Simulation summary

| Crystal | Space group | Method | Total magnetic moment per atom [Bohr magnetons per atom] |
|---|---|---|---|
| PdPtSn2 | #164 | r²SCAN | 0.00 |